Computed values

- VCo2Si6 [P-3m1], In_{Si} (next to 1 Co, 3 Si and 3 V), 1 in 24: GGA-PBE electronic density of states near the Fermi level (within about 0.4 eV) 0.476 states/eV per atom
- Sc2AlCu [P4/mmm]: GGA-PBE calculated band gap 0.00 eV
- ordered Sn0.0625Si0.4375Ge0.5 [P1]: GGA-PBE cell parameter a 4.009 angstrom, lattice parameter b 6.942 angstrom, c 13.90 angstrom
- WO3 [P4/mmm], neutral O vacancy (site 2 of 2), under +2% of biaxial strain in the (001) plane, 32-atom cell, O-rich: WC (remark: doubtful: it includes the strain energy of another functional's geometry) E_form 3.23 eV
- cubic GeTe (100) surface, 6.0 Å film: rVV10 (remark: doubtful: the cells may differ in a second way, such as a distortion that only some of them made, so their differences needn't come from the stated change) electron affinity 3.47 eV [measured: GeTe (R3m): electron affinity = 4.2 eV (2e+20 carriers per cm³, from Al-Al2O3-GeTe junction, tunnelling)]
- CoNiBr4 [C2/m], atomically thin sheet, 1 layer: LDA work function φ 5.51 eV
- ordered ZnSi0.25Ge0.75N2 [P1]: PET-MAD-S 1.6 (machine-learned potential) transverse elastic wave velocity in the polycrystal 3.886 km s⁻¹, elastic-constant Debye temperature T_D 569.3 K
- BaZnPF (100) surface [P4/nmm], 6.3 Å film: r²SCAN electron affinity 2.80 eV
- GeSn2S3Se3 [Cm]: rev-vdW-DF2 calculated E_g (direct) 0.521 eV
- rutile-type CaBr2 [P42/mnm], (001) surface, 4.4 Å film: r²SCAN avg. NN distance r_NN 2.788 angstrom, extent of the slab's atomic coordinates along the surface normal 2.811 angstrom, closest atom–atom distance 2.788 angstrom
- Pt3S3Te2Se, atomically thin sheet: GGA-PBE (remark: doubtful: the cell and its end members may not have kept one structure) mixing energy relative to isostructural PtSSe and PtSTe sheets -0.953 meV per atom
- TlCl [Cmcm], Se_{Cl}, 1 in 12: LDA (remark: doubtful: it includes the strain energy of another functional's geometry) energy of substitution 2.68 eV
- Ge11Si [P3m1], neutral V_{Ge} (site 4 of 11), 36-atom cell: GGA-PBEsol average outward breathing displacement of the defect's nearest neighbours -0.482 angstrom, maximum host-atom displacement 0.494 angstrom
- ZrMoW2Te8 [Pm]: GGA-PBEsol (remark: doubtful: it includes the strain energy of another functional's geometry) energy relative to the composition-weighted average of ZrMo3Te8 and ZrW3Te8 in their Pm forms 1.304 meV per atom
- Si3P4 [I-43d]: GGA-PBE cell parameter a 8.079 angstrom
- MnPTe3, atomically thin sheet: GGA-PBE avg. NN distance r_NN 2.523 angstrom, height difference Δz between the highest and lowest atoms 3.543 angstrom, cell parameter a 6.807 angstrom, average distance between Mn and its 6 nearest neighbours 2.820 angstrom
- RhSi (001) surface [P21/c], 7.7 Å film: RPBE work function φ 4.48 eV
- Ag2CoSn [P4/nmm]: GGA-PBEsol electronic density of states near the Fermi level (within about 0.2 eV) 0.459 states/eV per atom
- NbSiC2 (11-20) surface [P3m1], 8.0 Å film: GGA-PBE work function φ 4.18 eV
- vacancy-ordered double perovskite Rb2SnCl6: GGA-PBE (remark: doubtful: it includes the strain energy of another functional's geometry) ΔE_f -1.51 eV atom⁻¹ [measured: formation enthalpy = -1529 kJ/mol (single crystal, 298 K)]
- orthorhombic InS, Cd_{In}, 6.25% Cd: GGA-PBEsol calculated width of the largest electronic gap close to E_F 0.461 eV, calculated energy separation between the highest filled and lowest empty states 0.000 eV [measured: undoped InS (orthorhombic, Pnnm): band gap = 2.07 eV (4.2 K)]
- LiRhAl2 [Fm-3m], (110) surface, 6.4 Å film: r²SCAN electronic density of states near the Fermi level (within about 0.2 eV) 0.442 states/eV per atom
- ScTaO4 [P21]: GGA-PBE effective mass of electrons 1.98 mₑ
- HfZrCl8 [P2]: LDA (remark: doubtful: it includes the strain energy of another functional's geometry) energy relative to the composition-weighted average of HfCl4 and ZrCl4 in their P2/c forms -0.136 meV per atom
- WN, (11-20)-oriented film, about 7 Å thick, with Cr for the outermost W: LDA electronic density of states near the Fermi level (within about 0.2 eV) 0.566 states/eV per atom, spin polarisation in the vicinity of the Fermi level 38.65 %, highest spin moment of any atom 2.173 μ_B
- ordered In0.5Al0.5As0.25Sb0.75 [Amm2]: GGA-PBEsol cell volume per atom 30.2 Å3/atom
- Sn2AuAg4In5 [Cm]: GGA-PBEsol calculated band gap 0.00 eV
- TiZrCN [R3m], Ge_{C} (next to 3 Ti and 3 Zr), 1 in 8: r²SCAN cell parameter a 3.218 angstrom, c 31.28 angstrom, avg. dopant–NN distance (6 neighbors) 2.436 angstrom, volumetric strain based on volume per atom 3.668 %
- NbMoS4 [P-3m1], As_{S} (site 4 of 4), 12.5% As: LDA (remark: doubtful) electronic density of states near the Fermi level (within about 0.4 eV) 0.579 states/eV per atom
- In3AlGa2Se6, sheet: PET-MAD-S 1.6 (machine-learned potential) ΔE_f -0.68 eV atom⁻¹
- LiF (110) surface, 21.3 Å film: r²SCAN electron affinity 0.61 eV [measured: LiF (Fm-3m): electron affinity = 1 eV (nanostructure, 15 nm nanocrystalline film on Si(001), not epitaxial, (e)]
- ordered MgGe0.5Si0.5O3 [R3]: PBE+D3(BJ) cell volume per atom 9.5 Å3/atom